Relaxed structures from a DFT study of As on Te's site in CdTe (F-43m)

They can include metastable forms and reference structures, such as a clean host or a free molecule. Learned potentials proposed many of the starting structures, and made any amorphous part.

A periodic cell (AsCd128Te127, charge -1), relaxed in HSE06:
256
Lattice="-13.1276 13.1276 13.1276 13.1276 -13.1276 13.1276 13.1276 13.1276 -13.1276" pbc="T T T"
Te 8.203 8.203 -8.204
Te 14.767 8.206 -8.208
Te 11.488 11.485 -8.208
Te 8.205 14.768 -8.207
Cd 13.127 6.565 -6.567
Cd 9.846 9.846 -6.567
Cd 6.562 13.131 -6.564
Te 8.199 4.917 -4.919
Te 14.768 4.923 -4.923
Te 4.921 8.201 -4.922
Te 11.485 8.204 -4.922
Te 8.204 11.487 -4.923
Cd 13.124 3.281 -3.282
Cd 19.698 3.279 -3.281
Cd 9.841 6.559 -3.283
Cd 16.409 6.565 -3.279
Cd 6.562 9.843 -3.282
Cd 13.127 9.845 -3.279
Cd 3.282 13.131 -3.282
Cd 9.846 13.127 -3.279
Cd 6.561 16.417 -3.281
Cd 3.284 19.728 -3.279
Te 8.2 1.64 -1.642
Te 14.769 1.642 -1.64
Te 4.922 4.919 -1.642
Te 11.486 4.923 -1.639
Te 18.052 4.922 -1.642
Te 1.642 8.201 -1.642
Te 8.205 8.205 -1.639
Te 14.769 8.206 -1.638
Te 4.923 11.488 -1.64
Te 11.488 11.488 -1.638
Te 8.203 14.77 -1.642
Te 4.919 18.056 -1.644
Cd 13.124 0 -0.001
Cd 19.698 0.001 -0.002
Cd 3.268 3.26 -0.022
Cd 9.84 3.278 -0.004
Cd 16.408 3.286 0.004
Cd 6.56 6.559 -0.004
Cd 13.126 6.566 0.007
Cd 3.281 9.843 -0.001
Cd 9.847 9.844 0.007
Cd 0 13.13 -0.001
Cd 6.568 13.127 0.004
Cd 3.283 16.416 -0.002
Te 8.199 -1.637 1.636
Te 14.768 -1.641 1.641
Te -1.638 1.638 1.636
Te 4.922 1.64 1.637
Te 11.486 1.643 1.641
Te 18.052 1.641 1.64
Te 1.644 4.918 1.636
Te 8.204 4.923 1.641
Te 14.772 4.928 1.646
Te -1.641 8.203 1.64
Te 4.924 8.205 1.642
Te 11.49 8.208 1.646
Te 1.64 11.487 1.641
Te 8.21 11.491 1.646
Te -1.643 14.768 1.642
Te 4.922 14.77 1.64
Te 1.637 18.056 1.636
Cd 13.127 -3.285 3.283
Cd 3.275 -0.006 3.266
Cd 9.841 -0.001 3.278
Cd 16.409 0.003 3.283
Cd 22.975 0.001 3.275
Cd -0.002 3.28 3.275
Cd 6.56 3.279 3.277
Cd 13.126 3.289 3.284
Cd 19.687 3.287 3.285
Cd -3.288 6.568 3.285
Cd 3.28 6.56 3.278
Cd 9.847 6.565 3.283
Cd 16.396 6.586 3.303
Cd -0.004 9.846 3.283
Cd 6.57 9.844 3.284
Cd 13.124 9.843 3.318
Cd 3.284 13.127 3.283
Cd 9.867 13.114 3.303
Cd 0 16.414 3.278
Cd 6.569 16.406 3.285
Cd -3.279 19.695 3.277
Cd 3.283 19.693 3.275
Cd 0.006 22.98 3.266
Te 8.204 -4.922 4.921
Te 14.767 -4.926 4.924
Te 4.921 -1.64 4.92
Te 11.485 -1.64 4.922
Te 18.051 -1.642 4.922
Te 1.642 1.64 4.919
Te 8.205 1.643 4.923
Te 14.769 1.644 4.924
Te -1.641 4.922 4.921
Te 4.924 4.924 4.923
Te 11.49 4.928 4.926
Te 18.049 4.927 4.923
Te 1.641 8.204 4.922
Te 8.21 8.208 4.926
Te 14.789 8.229 4.947
Te -1.645 11.486 4.924
Te 4.926 11.488 4.924
Te 11.511 11.508 4.947
Te 1.64 14.769 4.922
Te 8.208 14.768 4.923
Te -1.643 18.05 4.923
Te 4.922 18.051 4.921
Cd 3.282 -3.282 6.561
Cd 9.846 -3.285 6.564
Cd 16.409 -3.285 6.563
Cd -0.001 0.001 6.561
Cd 6.562 0 6.561
Cd 13.127 0.003 6.563
Cd -3.287 3.286 6.565
Cd 3.281 3.281 6.561
Cd 9.848 3.289 6.562
Cd 16.403 3.298 6.57
Cd -0.004 6.565 6.564
Cd 6.57 6.566 6.562
Cd 13.125 6.6 6.561
Cd 3.285 9.845 6.563
Cd 9.882 9.843 6.561
Cd -3.299 9.852 6.57
Cd -0.004 13.128 6.563
Cd 6.579 13.121 6.57
Cd -3.29 16.407 6.563
Cd 3.284 16.408 6.564
Te 4.923 -4.924 8.204
Te 11.488 -4.926 8.204
Te 1.64 -1.641 8.205
Te 8.204 -1.641 8.205
Te 14.768 -1.641 8.205
Te -1.642 1.642 8.204
Te 4.923 1.642 8.206
Te 11.488 1.644 8.206
Te 18.048 1.645 8.203
Te -4.929 4.928 8.201
Te 1.64 4.923 8.205
Te 8.21 4.928 8.208
Te 14.768 4.94 8.205
Te -1.645 8.207 8.203
Te 4.926 8.206 8.206
Te 11.511 8.23 8.226
Te -4.941 11.487 8.205
Te 1.64 11.487 8.205
Te 8.222 11.487 8.205
Te -1.645 14.767 8.206
Te 4.926 14.767 8.204
Cd 13.275 9.993 9.699
Cd 9.848 -6.571 9.847
Cd 16.403 -6.58 9.839
Cd 6.562 -3.282 9.848
Cd 13.127 -3.285 9.846
Cd 3.282 0 9.849
Cd 9.846 0.003 9.845
Cd 0 3.281 9.848
Cd 6.568 3.287 9.844
Cd 13.133 3.297 9.839
Cd -3.289 6.566 9.847
Cd 3.284 6.565 9.845
Cd 9.867 6.586 9.833
Cd -6.601 9.843 9.849
Cd -0.004 9.846 9.846
Cd 6.579 9.852 9.839
Cd -3.298 13.121 9.839
Cd 3.285 13.128 9.846
Cd 9.882 13.13 9.848
Cd -6.587 16.387 9.832
Te 11.49 -8.21 11.483
Te 8.205 -4.925 11.486
Te 4.921 -1.642 11.49
Te 11.485 -1.642 11.487
Te 1.639 1.64 11.49
Te 8.204 1.641 11.488
Te 14.767 1.644 11.485
Te -1.643 4.924 11.486
Te 4.922 4.922 11.488
Te 11.487 4.927 11.486
Te -4.929 8.208 11.483
Te 1.64 8.204 11.487
Te 8.208 8.205 11.486
Te 14.747 8.229 11.462
Te -8.23 11.507 11.462
Te -1.645 11.488 11.485
Te 4.926 11.485 11.485
Te 11.511 11.465 11.462
Te 8.21 14.765 11.483
Cd 9.847 -9.847 13.126
Cd 6.56 -6.56 13.133
Cd 13.126 -6.571 13.125
Cd 3.275 -3.276 13.143
Cd 9.841 -3.281 13.132
Cd 0.006 -0.006 13.143
Cd 6.561 0.001 13.134
Cd -3.279 3.278 13.132
Cd 3.283 3.28 13.134
Cd 9.849 3.287 13.124
Cd -6.566 6.565 13.126
Cd 0 6.56 13.132
Cd 6.569 6.567 13.124
Cd 13.14 6.585 13.106
Cd -9.844 9.843 13.092
Cd -3.289 9.845 13.126
Cd 3.284 9.846 13.126
Cd 9.867 9.859 13.106
Cd -6.586 13.115 13.106
Te 8.204 -8.205 14.768
Te 4.922 -4.922 14.772
Te 1.641 -1.641 14.785
Te 8.199 -1.645 14.774
Te -1.641 1.64 14.772
Te 4.919 1.638 14.774
Te -4.923 4.923 14.768
Te 1.637 4.918 14.774
Te 8.204 4.923 14.769
Te -8.209 8.208 14.763
Te -1.643 8.205 14.768
Te 4.922 8.203 14.769
Te 11.487 8.205 14.765
Te -11.487 11.487 14.752
Te 8.21 11.483 14.763
Cd 6.541 -3.269 16.431
Cd 3.284 0.003 16.445
Cd 9.838 0.001 16.412
Cd 0.013 3.26 16.431
Cd 6.562 3.28 16.411
Cd -3.279 6.559 16.413
Cd 3.283 6.557 16.411
Cd -6.566 9.844 16.403
Cd 6.568 9.847 16.405
Te 8.2 -4.922 18.051
Te 4.897 -1.662 18.075
Te 1.62 1.616 18.075
Te 8.199 1.637 18.054
Te -1.64 4.919 18.051
Te 4.919 4.917 18.054
Cd 6.541 -6.542 19.705
Cd 6.526 0.003 19.689
Cd 3.284 3.246 19.688
Cd -3.26 3.26 19.704
Cd 0.006 6.548 19.698
Cd -6.56 6.559 19.693
Cd 6.561 6.557 19.69
Cd 3.134 -3.135 19.838
Cd 0.147 -0.147 19.839
Te 4.897 -4.898 21.312
As 1.641 -1.641 21.332
Te -1.616 1.616 21.311
Te -4.918 4.917 21.329
Te 1.64 4.906 21.332
Te 4.897 1.616 21.353
Cd 3.134 -0.147 22.827
Cd -0.003 3.246 22.976
Te 1.661 1.616 24.59
Cd -0.003 0.003 26.219

A periodic cell (AsCd128Te127, charge -1), relaxed in DD-r2SCAN (13.3% exact exchange):
256
Lattice="-13.0835 13.0835 13.0835 13.0835 -13.0835 13.0835 13.0835 13.0835 -13.0835" pbc="T T T"
Te 8.175 8.175 -8.176
Te 14.717 8.179 -8.18
Te 11.449 11.447 -8.18
Te 8.178 14.718 -8.179
Cd 13.083 6.543 -6.544
Cd 9.813 9.813 -6.544
Cd 6.54 13.086 -6.541
Te 8.171 4.901 -4.902
Te 14.718 4.906 -4.906
Te 4.904 8.174 -4.905
Te 11.447 8.176 -4.905
Te 8.177 11.448 -4.906
Cd 13.08 3.27 -3.271
Cd 19.632 3.268 -3.27
Cd 9.808 6.537 -3.271
Cd 16.354 6.543 -3.268
Cd 6.54 9.81 -3.271
Cd 13.083 9.812 -3.267
Cd 3.271 13.087 -3.27
Cd 9.813 13.084 -3.268
Cd 6.538 16.362 -3.27
Cd 3.272 19.663 -3.269
Te 8.173 1.635 -1.635
Te 14.719 1.636 -1.634
Te 4.906 4.903 -1.635
Te 11.448 4.907 -1.633
Te 17.991 4.905 -1.636
Te 1.636 8.174 -1.637
Te 8.178 8.178 -1.633
Te 14.72 8.179 -1.632
Te 4.907 11.449 -1.634
Te 11.449 11.45 -1.632
Te 8.175 14.721 -1.636
Te 4.901 17.996 -1.64
Cd 13.08 0 -0.001
Cd 19.632 0.001 -0.002
Cd 3.258 3.249 -0.022
Cd 9.807 3.268 -0.003
Cd 16.353 3.275 0.005
Cd 6.538 6.537 -0.003
Cd 13.082 6.544 0.008
Cd 3.27 9.81 -0.001
Cd 9.815 9.812 0.008
Cd -0.001 13.086 -0.001
Cd 6.545 13.083 0.005
Cd 3.271 16.362 -0.002
Te 8.171 -1.631 1.63
Te 14.718 -1.635 1.636
Te -1.632 1.631 1.629
Te 4.906 1.635 1.632
Te 11.448 1.638 1.637
Te 17.991 1.634 1.635
Te 1.639 4.901 1.63
Te 8.177 4.907 1.637
Te 14.723 4.912 1.641
Te -1.635 8.175 1.634
Te 4.908 8.178 1.637
Te 11.452 8.182 1.642
Te 1.635 11.448 1.636
Te 8.182 11.453 1.641
Te -1.638 14.718 1.637
Te 4.905 14.721 1.634
Te 1.63 17.995 1.63
Cd 13.083 -3.274 3.272
Cd 3.264 -0.006 3.255
Cd 9.808 -0.001 3.267
Cd 16.354 0.003 3.272
Cd 22.898 0.001 3.264
Cd -0.001 3.268 3.264
Cd 6.538 3.268 3.266
Cd 13.082 3.278 3.274
Cd 19.622 3.275 3.274
Cd -3.276 6.545 3.274
Cd 3.27 6.537 3.267
Cd 9.814 6.544 3.274
Cd 16.341 6.564 3.293
Cd -0.003 9.813 3.272
Cd 6.549 9.812 3.274
Cd 13.081 9.81 3.309
Cd 3.273 13.083 3.272
Cd 9.834 13.071 3.293
Cd 0 16.359 3.267
Cd 6.546 16.352 3.274
Cd -3.269 19.628 3.267
Cd 3.271 19.628 3.264
Cd 0.006 22.902 3.255
Te 8.175 -4.905 4.904
Te 14.717 -4.91 4.908
Te 4.904 -1.634 4.903
Te 11.446 -1.634 4.906
Te 17.99 -1.636 4.906
Te 1.636 1.634 4.903
Te 8.178 1.638 4.908
Te 14.72 1.639 4.908
Te -1.635 4.905 4.904
Te 4.908 4.907 4.907
Te 11.452 4.913 4.911
Te 17.989 4.91 4.907
Te 1.636 8.176 4.906
Te 8.183 8.182 4.911
Te 14.741 8.203 4.932
Te -1.64 11.447 4.908
Te 4.909 11.45 4.908
Te 11.473 11.471 4.932
Te -4.913 14.714 4.911
Te 1.634 14.72 4.906
Te 8.18 14.719 4.907
Te -1.638 17.989 4.908
Te 4.905 17.991 4.904
Cd 3.27 -3.271 6.539
Cd 9.813 -3.274 6.542
Cd 16.354 -3.274 6.542
Cd -0.001 0 6.539
Cd 6.54 0 6.539
Cd 13.082 0.003 6.542
Cd -3.276 3.275 6.543
Cd 3.27 3.27 6.539
Cd 9.815 3.278 6.541
Cd 16.347 3.287 6.548
Cd -0.004 6.543 6.542
Cd 6.548 6.544 6.541
Cd 13.081 6.58 6.54
Cd -3.288 9.819 6.548
Cd 3.273 9.812 6.542
Cd 9.85 9.811 6.54
Cd -0.004 13.084 6.542
Cd 6.557 13.077 6.548
Cd -3.279 16.352 6.541
Cd 3.273 16.353 6.542
Te 4.907 -4.907 8.176
Te 11.449 -4.91 8.176
Te 1.635 -1.635 8.177
Te 8.176 -1.635 8.177
Te 14.718 -1.635 8.177
Te -1.637 1.636 8.176
Te 4.906 1.636 8.179
Te 11.449 1.639 8.179
Te 17.988 1.639 8.176
Te -4.913 4.912 8.173
Te 1.635 4.906 8.177
Te 8.182 4.912 8.182
Te 14.718 4.924 8.177
Te -1.64 8.179 8.176
Te 4.909 8.179 8.179
Te 11.473 8.203 8.2
Te -4.924 11.448 8.177
Te 1.635 11.448 8.177
Te 8.194 11.448 8.177
Te -1.639 14.717 8.179
Te 4.909 14.717 8.176
Cd 13.232 9.962 9.664
Cd 16.348 -6.558 9.807
Cd 9.815 -6.549 9.814
Cd 6.54 -3.271 9.816
Cd 13.082 -3.274 9.813
Cd 3.27 0 9.816
Cd 9.813 0.003 9.813
Cd -0.001 3.27 9.816
Cd 6.545 3.275 9.812
Cd 13.089 3.287 9.807
Cd -3.279 6.544 9.814
Cd 3.273 6.543 9.813
Cd 9.834 6.564 9.8
Cd -6.58 9.81 9.815
Cd -0.004 9.812 9.813
Cd 6.557 9.819 9.807
Cd -3.288 13.077 9.807
Cd 3.273 13.084 9.813
Cd 9.85 13.086 9.815
Cd -6.564 16.332 9.8
Te 11.452 -8.184 11.444
Te 8.178 -4.909 11.447
Te 11.446 -1.637 11.449
Te 14.717 1.639 11.447
Te -1.638 4.908 11.447
Te 11.447 4.91 11.448
Te -4.913 8.182 11.444
Te 1.634 8.176 11.449
Te 8.18 8.177 11.448
Te 14.695 8.203 11.423
Te -1.64 11.449 11.447
Te 4.909 11.447 11.447
Te 11.473 11.425 11.423
Te -8.204 11.471 11.423
Te 8.183 14.714 11.444
Te 4.904 -1.637 11.452
Te 1.633 1.634 11.452
Te 8.175 1.634 11.451
Te 4.905 4.905 11.451
Cd -9.811 9.811 13.046
Cd 9.814 -9.815 13.081
Cd 6.538 -6.539 13.088
Cd 13.082 -6.549 13.081
Cd 3.264 -3.265 13.1
Cd 9.808 -3.27 13.088
Cd 0.006 -0.006 13.1
Cd 6.538 0.001 13.091
Cd -3.269 3.268 13.088
Cd 3.271 3.268 13.091
Cd 9.815 3.275 13.081
Cd -6.545 6.544 13.081
Cd 0 6.537 13.088
Cd 6.546 6.545 13.081
Cd 13.095 6.564 13.062
Cd -3.279 9.812 13.081
Cd 3.273 9.813 13.083
Cd 9.834 9.825 13.062
Cd -6.565 13.071 13.062
Te 8.178 -8.178 14.718
Te 4.906 -4.906 14.723
Te 1.635 -1.635 14.737
Te 8.171 -1.64 14.725
Te -1.636 1.635 14.723
Te 4.901 1.631 14.726
Te -4.908 4.907 14.718
Te 1.63 4.901 14.725
Te 8.175 4.905 14.72
Te -8.182 8.182 14.713
Te -1.638 8.178 14.718
Te 4.905 8.175 14.721
Te 11.447 8.177 14.716
Te -11.449 11.448 14.702
Te 8.182 11.444 14.714
Cd -6.545 9.812 16.347
Cd 6.519 -3.258 16.377
Cd 3.272 0.002 16.393
Cd 9.805 0.001 16.357
Cd 0.012 3.249 16.377
Cd 6.539 3.268 16.357
Cd -3.269 6.537 16.358
Cd 3.271 6.534 16.357
Cd 6.545 9.813 16.35
Te 8.173 -4.906 17.99
Te 4.88 -1.658 18.016
Te 1.612 1.61 18.016
Te -1.636 4.903 17.99
Te 4.901 4.9 17.995
Cd 6.519 -6.52 19.638
Cd 6.503 0.002 19.623
Cd -3.25 3.249 19.638
Cd 3.272 3.233 19.623
Cd -6.538 6.537 19.626
Cd 0.005 6.526 19.632
Cd 6.538 6.534 19.625
Cd 3.121 -3.122 19.775
Cd 0.148 -0.149 19.775
Te 4.88 -4.881 21.238
Te -1.611 1.61 21.238
As 1.635 -1.635 21.261
Te 4.88 1.61 21.284
Te -4.901 4.901 21.256
Te 1.635 4.889 21.261
Cd 3.121 -0.149 22.747
Cd -0.003 3.233 22.898
Te 1.658 1.61 24.506
Cd -0.003 0.002 26.129

A periodic cell (AsCd128Te127, charge -1), relaxed in r2SCAN:
256
Lattice="-13.1149 13.1149 13.1149 13.1149 -13.1149 13.1149 13.1149 13.1149 -13.1149" pbc="T T T"
Te 8.195 8.195 -8.196
Te 14.752 8.198 -8.2
Te 11.476 11.474 -8.2
Te 8.197 14.753 -8.199
Cd 13.114 6.558 -6.56
Cd 9.836 9.836 -6.56
Cd 6.556 13.118 -6.557
Te 8.19 4.912 -4.914
Te 14.753 4.918 -4.918
Te 4.916 8.193 -4.916
Te 11.474 8.196 -4.917
Te 8.196 11.476 -4.918
Cd 13.111 3.278 -3.279
Cd 19.679 3.276 -3.278
Cd 9.831 6.553 -3.279
Cd 16.393 6.558 -3.276
Cd 6.556 9.833 -3.279
Cd 13.114 9.836 -3.275
Cd 3.278 13.118 -3.278
Cd 9.836 13.115 -3.276
Cd 6.554 16.401 -3.278
Cd 3.281 19.71 -3.276
Te 8.192 1.639 -1.639
Te 14.754 1.64 -1.638
Te 4.917 4.915 -1.639
Te 11.476 4.919 -1.637
Te 18.034 4.917 -1.64
Te 1.64 8.193 -1.641
Te 8.197 8.198 -1.637
Te 14.755 8.198 -1.636
Te 4.918 11.477 -1.638
Te 11.476 11.477 -1.636
Te 8.195 14.756 -1.64
Te 4.913 18.039 -1.644
Cd 13.111 0 -0.001
Cd 19.679 0.001 -0.003
Cd 3.265 3.257 -0.021
Cd 9.831 3.276 -0.003
Cd 16.392 3.283 0.005
Cd 6.554 6.553 -0.003
Cd 13.113 6.56 0.007
Cd 3.278 9.833 -0.001
Cd 9.838 9.835 0.008
Cd -0.001 13.118 -0.001
Cd 6.561 13.114 0.005
Cd 3.279 16.401 -0.002
Te 8.191 -1.635 1.634
Te 14.753 -1.639 1.64
Te -1.636 1.635 1.633
Te 4.917 1.639 1.636
Te 11.476 1.642 1.641
Te 18.034 1.639 1.638
Te 1.643 4.912 1.634
Te 8.197 4.919 1.641
Te 14.758 4.924 1.645
Te -1.639 8.195 1.638
Te 4.92 8.198 1.641
Te 11.479 8.201 1.646
Te 1.639 11.476 1.64
Te 8.202 11.48 1.645
Te -1.642 14.753 1.641
Te 4.917 14.756 1.639
Te 1.634 18.038 1.634
Cd 13.114 -3.282 3.28
Cd 3.272 -0.006 3.263
Cd 9.831 -0.001 3.275
Cd 16.393 0.003 3.28
Cd 22.953 0.001 3.272
Cd -0.002 3.276 3.272
Cd 6.554 3.276 3.274
Cd 13.113 3.286 3.282
Cd 19.669 3.283 3.282
Cd -3.284 6.56 3.282
Cd 3.277 6.553 3.275
Cd 9.838 6.56 3.281
Cd 16.38 6.579 3.301
Cd -0.004 9.836 3.28
Cd 6.564 9.835 3.282
Cd 13.112 9.834 3.317
Cd 3.281 13.115 3.28
Cd 9.857 13.102 3.301
Cd 0 16.398 3.275
Cd 6.562 16.391 3.282
Cd -3.277 19.675 3.274
Cd 3.279 19.675 3.272
Cd 0.006 22.957 3.263
Te 8.195 -4.917 4.916
Te 14.752 -4.922 4.92
Te 4.916 -1.638 4.915
Te 11.474 -1.638 4.917
Te 18.033 -1.64 4.917
Te 1.64 1.638 4.915
Te 8.197 1.641 4.919
Te 14.755 1.643 4.92
Te -1.639 4.917 4.916
Te 4.92 4.919 4.919
Te 11.479 4.925 4.923
Te 18.032 4.922 4.918
Te 1.64 8.196 4.917
Te 8.203 8.202 4.923
Te 14.777 8.223 4.945
Te -1.644 11.474 4.92
Te 4.921 11.477 4.92
Te 11.501 11.499 4.945
Te -4.925 14.75 4.923
Te 1.638 14.755 4.917
Te 8.2 14.754 4.919
Te -1.642 18.032 4.919
Te 4.917 18.034 4.916
Cd 3.278 -3.279 6.554
Cd 9.837 -3.282 6.558
Cd 16.393 -3.282 6.557
Cd -0.001 0 6.554
Cd 6.556 0 6.555
Cd 13.114 0.003 6.557
Cd -3.284 3.283 6.558
Cd 3.278 3.278 6.555
Cd 9.838 3.286 6.557
Cd 16.386 3.295 6.564
Cd -0.004 6.558 6.558
Cd 6.564 6.56 6.557
Cd 13.112 6.596 6.555
Cd -3.296 9.843 6.564
Cd 3.281 9.836 6.557
Cd 9.874 9.834 6.555
Cd -0.004 13.115 6.557
Cd 6.573 13.108 6.564
Cd -3.287 16.391 6.557
Cd 3.281 16.393 6.558
Te 4.918 -4.919 8.196
Te 11.477 -4.922 8.196
Te 1.639 -1.639 8.197
Te 8.196 -1.639 8.197
Te 14.754 -1.639 8.197
Te -1.641 1.64 8.196
Te 4.918 1.64 8.198
Te 11.477 1.643 8.199
Te 18.03 1.643 8.196
Te -4.924 4.924 8.193
Te 1.639 4.918 8.197
Te 8.202 4.924 8.201
Te 14.754 4.936 8.197
Te -1.644 8.199 8.195
Te 4.921 8.199 8.199
Te 11.502 8.223 8.221
Te -4.937 11.475 8.197
Te 1.639 11.476 8.197
Te 8.214 11.476 8.197
Te -1.644 14.753 8.199
Te 4.921 14.753 8.196
Cd 13.264 9.985 9.687
Cd 9.838 -6.565 9.837
Cd 16.386 -6.574 9.83
Cd 6.556 -3.279 9.839
Cd 13.114 -3.282 9.837
Cd 3.278 0 9.84
Cd 9.837 0.003 9.836
Cd 0 3.278 9.839
Cd 6.561 3.283 9.835
Cd 13.121 3.295 9.83
Cd -3.287 6.56 9.837
Cd 3.281 6.558 9.836
Cd 9.857 6.579 9.824
Cd -6.596 9.834 9.839
Cd -0.004 9.836 9.837
Cd 6.573 9.843 9.83
Cd -3.296 13.108 9.83
Cd 3.281 13.115 9.837
Cd 9.874 13.117 9.839
Cd -6.58 16.372 9.824
Te 14.73 8.223 11.45
Te -8.224 11.499 11.45
Te 11.501 11.452 11.449
Te 11.479 -8.203 11.471
Te 8.197 -4.92 11.475
Te 4.916 -1.641 11.479
Te 11.474 -1.64 11.477
Te 1.637 1.638 11.479
Te 8.195 1.638 11.478
Te 14.752 1.643 11.474
Te -1.642 4.919 11.475
Te 4.917 4.917 11.478
Te 11.475 4.922 11.476
Te -4.925 8.201 11.471
Te 1.638 8.196 11.477
Te 8.2 8.197 11.476
Te -1.644 11.477 11.474
Te 4.921 11.474 11.474
Te 8.203 14.75 11.471
Cd 9.838 -9.839 13.113
Cd 6.554 -6.554 13.12
Cd 13.113 -6.565 13.112
Cd 3.272 -3.272 13.131
Cd 9.831 -3.278 13.119
Cd 0.006 -0.006 13.131
Cd 6.554 0.001 13.122
Cd -3.276 3.276 13.12
Cd 3.279 3.276 13.122
Cd 9.838 3.283 13.112
Cd -6.56 6.56 13.113
Cd 0 6.553 13.119
Cd 6.561 6.56 13.112
Cd 13.127 6.579 13.093
Cd -9.834 9.834 13.077
Cd -3.287 9.835 13.112
Cd 3.281 9.836 13.114
Cd 9.857 9.849 13.093
Cd -6.58 13.102 13.093
Te -8.202 8.201 14.748
Te -11.476 11.475 14.736
Te 8.202 11.471 14.749
Te 8.197 -8.198 14.753
Te 4.917 -4.918 14.758
Te 1.639 -1.639 14.773
Te 8.19 -1.644 14.76
Te -1.64 1.639 14.758
Te 4.913 1.635 14.761
Te -4.92 4.919 14.753
Te 1.634 4.912 14.76
Te 8.195 4.917 14.755
Te -1.642 8.198 14.753
Te 4.916 8.195 14.756
Te 11.475 8.197 14.751
Cd 6.535 -3.266 16.416
Cd 3.28 0.002 16.432
Cd 9.828 0.001 16.397
Cd 0.012 3.257 16.416
Cd 6.554 3.276 16.396
Cd -3.276 6.553 16.397
Cd 3.279 6.55 16.397
Cd -6.561 9.835 16.387
Cd 6.561 9.837 16.389
Te 8.192 -4.918 18.033
Te -1.64 4.914 18.033
Te 4.913 4.912 18.038
Te 4.891 -1.663 18.06
Te 1.615 1.613 18.06
Cd 6.535 -6.536 19.685
Cd 6.518 0.002 19.67
Cd 3.28 3.241 19.67
Cd -3.258 3.257 19.685
Cd 0.006 6.541 19.679
Cd -6.554 6.553 19.673
Cd 6.554 6.55 19.672
Cd 3.128 -3.13 19.822
Cd 0.149 -0.149 19.822
Te 4.891 -4.892 21.288
As 1.639 -1.64 21.312
Te -1.613 1.613 21.288
Te 4.891 1.613 21.336
Te -4.913 4.912 21.308
Te 1.639 4.9 21.312
Cd 3.129 -0.15 22.802
Cd -0.003 3.241 22.954
Te 1.662 1.613 24.564
Cd -0.003 0.002 26.192
